DFT (r2SCAN) run on Sc3PtGa3Ge2 (P-62m) finished: plasma energy = 3.18 eV, RMS Fermi velocity = 3.53 ×10⁵ m/s, ρ_0 × λ = 19.4 ×10⁻¹⁶ Ω m², minimum plasma frequency = 2.87 eV, ω_p,max = 3.32 eV, resistivity–mean free path product along the best axis = 18.3 ×10⁻¹⁶ Ω m²
DFT (r2SCAN) run on monoclinic NiPt (Pm) finished: plasma energy = 5.09 eV, RMS Fermi velocity = 4.13 ×10⁵ m/s, ρ_0 × λ = 10.0 ×10⁻¹⁶ Ω m², minimum plasma frequency = 4.14 eV, ω_p,max = 6.26 eV, resistivity–mean free path product along the best axis = 6.71 ×10⁻¹⁶ Ω m²
DFT (r2SCAN) run on Pd2Ag5Au2 (P-1) finished: plasma energy = 6.61 eV, RMS Fermi velocity = 10.1 ×10⁵ m/s, ρ_0 × λ = 11.8 ×10⁻¹⁶ Ω m², minimum plasma frequency = 5.88 eV, ω_p,max = 6.98 eV, resistivity–mean free path product along the best axis = 10.8 ×10⁻¹⁶ Ω m²
DFT (r2SCAN) run on orthorhombic HfTi2C3 (Immm) finished: plasma energy = 3.64 eV, RMS Fermi velocity = 6.52 ×10⁵ m/s, ρ_0 × λ = 25.4 ×10⁻¹⁶ Ω m², minimum plasma frequency = 3.62 eV, ω_p,max = 3.66 eV, resistivity–mean free path product along the best axis = 24.9 ×10⁻¹⁶ Ω m²
DFT (r2SCAN) run on Ba8RhPt2In (P2/m) finished: plasma energy = 1.62 eV, RMS Fermi velocity = 2.74 ×10⁵ m/s, ρ_0 × λ = 53.3 ×10⁻¹⁶ Ω m², minimum plasma frequency = 1.46 eV, ω_p,max = 1.83 eV, resistivity–mean free path product along the best axis = 41.3 ×10⁻¹⁶ Ω m²
r2SCAN+rVV10 run on rhombohedral Tl3Ce3InS8 (R-3m) finished: plasma energy = 0.15 eV, RMS Fermi velocity = 0.12 ×10⁵ m/s, ρ_0 × λ = 343 ×10⁻¹⁶ Ω m², minimum plasma frequency = 0.05 eV, ω_p,max = 0.17 eV, resistivity–mean free path product along the best axis = 254 ×10⁻¹⁶ Ω m²
DFT (r2SCAN) run on tetragonal Ta5GaB2 (I4/mcm) finished: plasma energy = 3.05 eV, RMS Fermi velocity = 3.53 ×10⁵ m/s, ρ_0 × λ = 19.8 ×10⁻¹⁶ Ω m², minimum plasma frequency = 2.94 eV, ω_p,max = 3.10 eV, resistivity–mean free path product along the best axis = 19.5 ×10⁻¹⁶ Ω m²
DFT (r2SCAN) run on tetragonal CaAu2GaSn (P4/nmm) finished: plasma energy = 5.50 eV, RMS Fermi velocity = 7.75 ×10⁵ m/s, ρ_0 × λ = 13.5 ×10⁻¹⁶ Ω m², minimum plasma frequency = 3.68 eV, ω_p,max = 6.22 eV, resistivity–mean free path product along the best axis = 10.5 ×10⁻¹⁶ Ω m²